DFT results

compound, symmetry, case, theory, remark, result
RbHg2In4, Cmmm, (130) surface, r2SCAN+rVV10, -, E_surf 0.53 J m⁻²
NbRuO4, I41md, -, DFT-r2SCAN, "only rough, in a semimetal", "ωp,mid/ωp,max (principal values) 1"
Pd6La2Sb, R-3m, -, DFT-r2SCAN, -, formation energy per atom -0.84 eV atom⁻¹
half-Heusler ZrNiSn, F-43m, -, "a photodiode's simulation (drift-diffusion, with HSE06's gap and AMSET on r2SCAN's bands)", -, PD bandwidth 14.22 GHz; efficiency-bandwidth product 14.22 GHz; saturation photocurrent density 1222.8 A/cm²; quantum efficiency at a wavelength of 580 nm 100 %
Bi2Hg, P-3m1, (0001)-oriented surface, DFT-r2SCAN, -, E_surf 0.19 J m⁻²
AlNi3O6, P-3m1, -, r2SCAN+U, -, average volume per atom 9.9 A^3/atom
Sc5GeS5, C2/m, (010)-oriented surface, r2SCAN+rVV10, -, electron work function 3.78 eV
InBi3S6, R3m, -, r2SCAN+rVV10, -, "thermal-conductivity-weighted median phonon mean free path at 300 K from r2SCAN BTE calculations 18.6 nm; average lattice thermal conductivity κL at 300 K without isotope scattering (Boltzmann transport equation, r2SCAN) 1.45 W/(m·K); relative weight of four-phonon processes in the scattering of heat-conducting phonons at 300 K (r2SCAN Boltzmann transport) 13.9 %; maximum directional lattice thermal conductivity at 300 K from the Boltzmann transport equation with r2SCAN 1.91 W/(m·K)"
Sb3AsTe6, R3m, (0001) surface, r2SCAN+D4, -, E_surf 0.14 J m⁻²
B4 MgSe, -, -, DFT-r2SCAN, -, calculated Kane parameter Ep for the transition across the lowest direct bandgap 4.39 eV
ZnGaPS, R3m, -, "AMSET without the carriers' screening of phonons (r2SCAN's bands fitted to HSE06's, with spin-orbit coupling)", -, "hole mobility at 600 K (AMSET) 33 cm²/Vs; p-type PF_max (AMSET, 600 K) 16.8 μW/(cm K²); Seebeck coefficient calculated with AMSET at 600 K and a hole concentration of 10¹⁹ cm⁻³ 393 μV K⁻¹; peak p-type ZT at 600 K with an assumed lattice thermal conductivity 0.64; hole drift mobility along the second-best axis at T = 600 K from AMSET 46 cm²/Vs; hole POP scattering rate at 600 K (undoped crystal) 90.6 per ps"
HgY3S, Pnma, (111)-oriented surface, DFT-r2SCAN, -, electron work function 2.97 eV
CdCa2N2, I4/mmm, -, "r2SCAN's harmonic phonons, and in part a learned potential's expansion of a structure that it relaxed and DFT didn't", -, zero-point renormalisation (ZPR) of the bandgap using r2SCAN phonons -132 meV; ΔEg(300 K) vs. the clamped-nuclei gap (r²SCAN phonons) -137 meV; band gap temperature coefficient near 300 K (r2SCAN phonons) -0.08 meV/K
Sb2Te2S, R-3m, -, r2SCAN+D4, -, "κph,a (300 K, r2SCAN BTE) 1.87 W/(m·K); κL along b at 300 K (r2SCAN, phonon BTE) 1.87 W/(m·K); r2SCAN BTE lattice thermal conductivity along c at 300 K 0.53 W/(m·K); relative weight of four-phonon processes in the scattering of heat-conducting phonons at 300 K (r2SCAN Boltzmann transport) 15.0 %; thermal-conductivity-weighted median phonon mean free path at 300 K from r2SCAN BTE calculations 19.7 nm; average lattice thermal conductivity κL at 300 K without isotope scattering (Boltzmann transport equation, r2SCAN) 1.43 W/(m·K)"
Tb2TeS2, Pnma, (100)-oriented surface, DFT-r2SCAN, 4f levels left out, ionisation energy 5.10 eV
Pt2Te3, R-3m, -, r2SCAN+rVV10, -, plasma frequency along the a axis 4.08 eV; plasma frequency ωp along b 4.08 eV; ωp (E ∥ c) 2.33 eV; largest plasma energy ħω_p along any direction 4.08 eV
MoY2O6, P2/c, temperature: 300, Boltzmann equation in r2SCAN, -, "directionally averaged lattice contribution to the thermal conductivity at 300 K (DFT, r2SCAN) 3.87 W/(m·K); lowest directional κL at 300 K (r2SCAN, phonon BTE) 3.22 W/(m·K); κL anisotropy (max/min) at 300 K from the r²SCAN phonon BTE 1.48; average frequency-normalised phonon linewidth at 300 K (Boltzmann transport, r2SCAN) 2.37 %; wave-like tunneling fraction of the lattice thermal conductivity at 300 K from the Boltzmann transport equation with r2SCAN 16.60 %"
CoMn3Si, P213, -, r2SCAN+DMFT at 600 K with a fixed double counting, -, "daylight transmittance of a 10 nm film of the metal from dynamical mean-field theory 20 %; paramagnetic gap from the DMFT optics calculation 0.0 eV; conductivity spectral weight from 0 to 0.5 eV in DMFT, normalised to its band-theory value 73 %; DMFT-calculated linear absorption coefficient for 5000 nm light 24.9 per μm; DMFT reflectance at 5000 nm 82 %; share of incident solar energy absorbed by a flat surface in DMFT 36.9 %"
Ga2Ta, Cmcm, -, optB86b-vdW, -, magnetic moment per atom 0.00 μB/atom
SnCdCu2Te3Se, Cm, -, DFT-HSE06, -, calculated min. direct gap 0.65 eV; calculated Eg^SOC 0.49 eV
ilmenite-type SnCaO3, -, -, "a model fitted to full electron-phonon transport (PBEsol, on bands fitted to HSE06's)", -, "highest direction-averaged hole power factor (PF), modeled by a fit to full matrix elements 10 μW/(cm K²)"
V2Si4O11, P-1, -, r2SCAN+U, -, density 3.30 g/cm3; signed distance to the hull of all other phases (positive above) 89 meV atom⁻¹
cubic perovskite MoBaO3, -, -, DFT-r2SCAN, -, average volume per atom 13.3 A^3/atom
Ru2VTa3, Cmmm, -, DFT-r2SCAN, -, magnetic moment per atom 0.00 μB/atom
MgAlCrO4, Imma, "temperature: 300, mass of: Cr, mass: 27.0", "Boltzmann equation in r2SCAN, with Cr's mass set to 27", -, "r²SCAN BTE mode-averaged phonon linewidth normalized by frequency at 300 K with mass substitution on one element 0.54 %; share of κ_lat due to interband phonon tunnelling at 300 K (r2SCAN, Boltzmann equation, mass substitution on one element) 1.25 %; four-phonon scattering fraction for heat-carrying modes at 300 K from the Boltzmann transport equation with r2SCAN and an altered atomic mass for one element 2.5 %; mean free path above which phonons carry half of the heat at 300 K (Boltzmann transport equation, r²SCAN, altered mass for one element) 111.7 nm"
BiOS, Cmce, (101)-oriented surface, r2SCAN+rVV10, -, E_surf 0.51 J m⁻²
NiCaSi2, Cmcm, -, DFT-r2SCAN, -, density 3.86 g/cm3; signed distance to the hull of all other phases (positive above) -12 meV atom⁻¹; atomisation energy per atom 4.63 eV atom⁻¹; density of states at the Fermi level 0.39 per eV per atom
K2Zn3SiAs4, C222, -, Boltzmann equation in r2SCAN, -, "wave-like tunneling fraction of the lattice thermal conductivity at 300 K from the Boltzmann transport equation with r2SCAN 14.92 %; κL anisotropy (max/min) at 300 K from the r²SCAN phonon BTE 2.93; lowest directional κL at 300 K (r2SCAN, phonon BTE) 0.61 W/(m·K); average frequency-normalised phonon linewidth at 300 K (Boltzmann transport, r2SCAN) 3.81 %; directionally averaged lattice contribution to the thermal conductivity at 300 K (DFT, r2SCAN) 1.4 W/(m·K)"
Bi5Ir2O12, C2/m, -, DFT-r2SCAN, -, magnetic moment per atom 0.00 μB/atom
Hf2Zn3O7, Cmc21, -, DFT-HSE06, -, calculated band-gap energy 4.34 eV
BeZnTe2, I-42d, (110)-oriented surface, r2SCAN+rVV10, -, ionisation energy 5.47 eV
FeMg3Sc4, P4/mmm, -, "r2SCAN, with independent particles", -, imaginary refractive index k of the film at 365 nm 2.36; film refractive index at 365 nm 1.67